According to r2SCAN+SOC, Ir substituting for Ru in Ru2NiAg [Cmmm] (1 in 18) has an electronic density of states near the Fermi level (within about 0.4 eV) of 1.338 states/eV per atom. According to DFT-r2SCAN, a neutral Zn-site vacancy (VZn) (next to 4 Al and 8 Zn) in intermetallic Zn₃Al [P4/mmm] (32-atom simulation cell) (remark: doubtful) has an electronic density of states near the Fermi level (within about 0.4 eV) of 0.270 states/eV per atom. At the r2SCAN+rVV10 level, the (001) face of cadmium hexafluorozirconate [Fm3̄m] (thickness t = 4.2 Å) shows a computed energy band gap of 5.28 eV. At the SOGGA level, a neutral N interstitial in Ta3WS7Se [Cm] (36-atom cell) shows an electronic density of states near the Fermi level (within about 0.4 eV) of 0.422 states/eV per atom. According to r2SCAN+D4, the (010) face of Cu₂SiS₃ [Imm2] (thickness t = 10.8 Å) has an E_vac − E_CBM of 4.17 eV. According to DFT (LDA), the (111) surface of YbIn3 [Pm-3m] (13.2 Å film) has an E_vac − E_F of 4.01 eV. According to DFT-r2SCAN, the (101̄0) face of Mg₃Y₃CuGe₂ (magnesium yttrium copper germanide) [P6̄2m] (thickness t = 12.4 Å) has an E_vac − E_F of 3.00 eV. At the r2SCAN+rVV10 level, Hf4NiSi [I422] shows an electronic density of states near the Fermi level (within about 0.4 eV) of 0.977 states/eV per atom. According to DFT-r2SCAN, the (110) face of intermetallic AgSnBi [I4mm] (thickness t = 11.9 Å) has an average nearest-neighbor distance of 2.908 Å, a separation of the film's two opposite outermost atomic planes of 9.734 Å and a closest atom–atom distance of 2.813 Å. At the r2SCAN+D3(BJ)-ATM level, Sc incorporated on the Y sublattice (ScY) in beta-yttrium disilicate [C2/m] (doped with 10% scandium) shows a computed largest energy gap near the Fermi level of 5.377 eV and a computed highest occupied to lowest unoccupied eigenvalue gap of 5.377 eV. At the DFT (LDA) level, intermetallic SrPdNiZn [R3m] (remark: doubtful: it includes the strain energy of another functional's geometry) shows an E_form of -0.32 eV per atom. According to DFT-PBEsol, a neutral Zn interstitial in Sc3Pd2Zn3 [P-62m] (24-atom cell) has an electronic density of states near the Fermi level (within about 0.4 eV) of 0.621 states/eV per atom. At the DFT-HSE06 level, the (100) face of LaIrSbO [P4/nmm] (thickness t = 12.6 Å) shows a computed energy band gap of 0.00 eV. According to r2SCAN-L, a neutral Zn-site vacancy (VZn) in CaZnSi (calcium zinc silicide) [P6₃/mmc] (24-atom supercell, elemental reference states) (remark: doubtful: it includes the strain energy of another functional's geometry) has a formation enthalpy of 1.56 eV. According to PET-OMAD-S (machine-learned potential), a neutral Al-site vacancy (VAl) in intermetallic Zr₃Rh₂AuAl₃ [P6̄2m] (27-atom supercell, elemental reference states) has a formation enthalpy of 2.08 eV. At the r2SCAN-L level, a neutral Cu-site vacancy (VCu) (site 2 of 3) in intermetallic ZrCu₇Al₅ [Cm] (26-atom simulation cell) shows an electronic density of states near the Fermi level (within about 0.4 eV) of 0.340 states/eV per atom.